Computed values

Crystal & System & Theory & Remark & Result \\
\hline
the gas-phase ligand exchange GaF3 + BBr3 → GaBrF2 + BBr2F & - & ωB97M-V//ωB97X-D3(BJ) & not checked against measurements & reaction enthalpy at 298 K -118.2 kJ/mol; Gibbs energy of reaction at 100 °C and 1 bar -124.9 kJ/mol; Gibbs energy of reaction at 200 °C and 1 bar -126.6 kJ/mol; Gibbs energy of reaction at 300 °C and 1 bar -128.3 kJ/mol; Gibbs energy of reaction at 400 °C and 1 bar -129.9 kJ/mol \\
exchange reaction Zr(CH₃)₂F₂(g) + Al(CH₃)₃(g) → Zr(CH₃)₃F(g) + Al(CH₃)₂F(g) & - & ωB97M-V//ωB97X-D3(BJ) & not checked against measurements & reaction enthalpy at 298 K 34.2 kJ/mol; Gibbs energy of reaction at 100 °C and 1 bar 30.9 kJ/mol; Gibbs energy of reaction at 200 °C and 1 bar 29.9 kJ/mol; Gibbs energy of reaction at 300 °C and 1 bar 28.9 kJ/mol; Gibbs energy of reaction at 400 °C and 1 bar 27.8 kJ/mol \\
reaction RhCl₃(g) + SiH₃N(CH₃)₂(g) → Rh(N(CH₃)₂)Cl₂(g) + SiH₃Cl(g) (ligand exchange) & - & ωB97M-V//ωB97X-D3(BJ) & not checked against measurements; a ground state's spin is unsure & reaction enthalpy at 298 K -85.2 kJ/mol; Gibbs energy of reaction at 100 °C and 1 bar -87.4 kJ/mol; Gibbs energy of reaction at 200 °C and 1 bar -87.6 kJ/mol; Gibbs energy of reaction at 300 °C and 1 bar -87.7 kJ/mol; Gibbs energy of reaction at 400 °C and 1 bar -87.8 kJ/mol \\
protolytic elimination of HI from Ti(NH₂)I₃ + NH₃ to form Ti(NH₂)₂I₂ in the gas phase & - & PW6B95-D3(BJ)//ωB97X-D3(BJ) & the same calculation in ωB97M-V missed its lab check on transition metals' reaction enthalpies & reaction enthalpy at 298 K 62.5 kJ/mol \\
protolytic elimination of HCl from Ta(CH₃)₃(NH₂)Cl + NH₃ to form Ta(CH₃)₃(NH₂)₂ in the gas phase & - & PW6B95-D3(BJ)//ωB97X-D3(BJ) & the same calculation in ωB97M-V missed its lab check on transition metals' reaction enthalpies & reaction enthalpy at 298 K 90.9 kJ/mol \\
the gas-phase ligand exchange Pt(CH3)2(cod) + Al(C2H5)3 → Pt(C2H5)(CH3)(cod) + Al(C2H5)2(CH3) & cod: 1,5-cyclooctadiene & ωB97M-V//ωB97X-D3(BJ) & not checked against measurements & reaction enthalpy at 298 K -8.7 kJ/mol; Gibbs energy of reaction at 100 °C and 1 bar -12.3 kJ/mol; Gibbs energy of reaction at 200 °C and 1 bar -13.3 kJ/mol; Gibbs energy of reaction at 300 °C and 1 bar -14.3 kJ/mol; Gibbs energy of reaction at 400 °C and 1 bar -15.3 kJ/mol \\
gas-phase protolysis Mo((CH3)3CN)2(N(CH3)2)2 + N2H4 → Mo((CH3)3CN)2(N(CH3)2)(NH2NH) + HN(CH3)2 & - & PBE0-D3(BJ)//ωB97X-D3(BJ) & the same calculation in ωB97M-V missed its lab check on transition metals' reaction enthalpies & reaction enthalpy at 298 K 3.0 kJ/mol \\
gas-phase ligand exchange Co(tmeda)Cl2 + AlI3 → Co(tmeda)ClI + AlClI2 & tmeda: tetramethylethylenediamine & PW6B95-D3(BJ)//ωB97X-D3(BJ) & not checked against measurements & reaction enthalpy at 298 K -23.8 kJ/mol \\
the gas-phase protolysis ScCl2I + HI → ScClI2 + HCl & - & PBE0-D3(BJ)//ωB97X-D3(BJ) & the same calculation in ωB97M-V missed its lab check on transition metals' reaction enthalpies & reaction enthalpy at 298 K 8.6 kJ/mol \\
the gas-phase oxidative addition Rh(hfac)(CO) + CH3CH2I → Rh(C2H5)(hfac)I(CO) & hfac: hexafluoroacetylacetonate & PBE0-D3(BJ)//ωB97X-D3(BJ) & the same calculation in ωB97M-V missed its lab check on transition metals' reaction enthalpies & reaction enthalpy at 298 K -165.8 kJ/mol \\
protolytic elimination of HBr from TiH₃Br + H₂ to form TiH₄ in the gas phase & - & CCSD(T)//ωB97X-D3(BJ) & the same calculation in ωB97M-V missed its lab check on transition metals' reaction enthalpies & reaction enthalpy at 298 K 209.9 kJ/mol \\
exchange reaction YCl₃(g) + SiH(CH₃)₃(g) → YHCl₂(g) + SiCl(CH₃)₃(g) & - & r²SCAN-D4//ωB97X-D3(BJ) & not checked against measurements & reaction enthalpy at 298 K 121.0 kJ/mol \\
the gas-phase silylation MoOCl3 + SiH2Cl2 → MoO(SiHCl2)Cl2 + HCl & - & r²SCAN-D4//ωB97X-D3(BJ) & not checked against measurements & reaction enthalpy at 298 K 68.2 kJ/mol \\
exchange reaction HfF₄(g) + SiCl₄(g) → HfClF₃(g) + SiCl₃F(g) & - & PW6B95-D3(BJ)//ωB97X-D3(BJ) & not checked against measurements & reaction enthalpy at 298 K -30.2 kJ/mol \\
gas-phase protolysis MgCp2 + N2H4 → Mg(NH2NH)Cp + CpH & - & r²SCAN-D4//ωB97X-D3(BJ) & - & reaction enthalpy at 298 K 83.5 kJ/mol \\
protolytic elimination of C₂H₆ from Al(C₂H₅)I₂ + HI to form AlI₃ in the gas phase & - & r²SCAN-D4//ωB97X-D3(BJ) & - & reaction enthalpy at 298 K -139.1 kJ/mol \\
protolytic elimination of HCl from In(NH₂)₂Cl + NH₃ to form In(NH₂)₃ in the gas phase & - & ωB97M-V//ωB97X-D3(BJ) & - & reaction enthalpy at 298 K 112.2 kJ/mol; Gibbs energy of reaction at 100 °C and 1 bar 115.0 kJ/mol; Gibbs energy of reaction at 200 °C and 1 bar 115.3 kJ/mol; Gibbs energy of reaction at 300 °C and 1 bar 115.3 kJ/mol; Gibbs energy of reaction at 400 °C and 1 bar 115.2 kJ/mol \\
exchange reaction WBr₅(g) + SiH₂I₂(g) → WBr₄I(g) + SiH₂BrI(g) & - & ωB97M-V//ωB97X-D3(BJ) & not checked against measurements; strong spin-orbit coupling is left out & reaction enthalpy at 298 K -7.9 kJ/mol; Gibbs energy of reaction at 100 °C and 1 bar -10.2 kJ/mol; Gibbs energy of reaction at 200 °C and 1 bar -10.6 kJ/mol; Gibbs energy of reaction at 300 °C and 1 bar -11.0 kJ/mol; Gibbs energy of reaction at 400 °C and 1 bar -11.3 kJ/mol \\
gas-phase abstraction reaction of O atoms with Al(C₂H₅)₃ to give Al(CH₃CH)(C₂H₅)₂ and OH & - & PW6B95-D3(BJ)//ωB97X-D3(BJ) & - & reaction enthalpy at 298 K -44.6 kJ/mol \\
exchange reaction ZrH₃Cl(g) + SiH₄(g) → ZrH₄(g) + SiH₃Cl(g) & - & CCSD(T)//ωB97X-D3(BJ) & not checked against measurements & reaction enthalpy at 298 K 144.3 kJ/mol \\
ligand redistribution between AlH(C₂H₅)₂ and AlH₃ in the gas phase, giving 2 AlH₂(C₂H₅) & - & ωB97M-V//ωB97X-D3(BJ) & not checked against measurements & reaction enthalpy at 298 K 0.1 kJ/mol; Gibbs energy of reaction at 100 °C and 1 bar -9.9 kJ/mol; Gibbs energy of reaction at 200 °C and 1 bar -13.0 kJ/mol; Gibbs energy of reaction at 300 °C and 1 bar -16.2 kJ/mol; Gibbs energy of reaction at 400 °C and 1 bar -19.5 kJ/mol \\
abstraction reaction TaF₅ + GeH₃ → TaF₄ + GeH₃F in the gas phase & - & PBE0-D3(BJ)//ωB97X-D3(BJ) & the same calculation in ωB97M-V missed its lab check on transition metals' reaction enthalpies; strong spin-orbit coupling is left out & reaction enthalpy at 298 K 48.3 kJ/mol \\
the gas-phase abstraction Ir(cod)Cp + CH3 → Ir(cyclo[CH2CH2CHCHCH2CHCHCH])Cp + CH4 & cod: 1,5-cyclooctadiene & r²SCAN-D4//ωB97X-D3(BJ) & the same calculation in ωB97M-V missed its lab check on transition metals' reaction enthalpies & reaction enthalpy at 298 K -59.5 kJ/mol \\
exchange reaction SnH₃(CH₃)(g) + SiH₄(g) → SnH₄(g) + SiH₃CH₃(g) & - & CCSD(T)//ωB97X-D3(BJ) & not checked against measurements & reaction enthalpy at 298 K -12.4 kJ/mol \\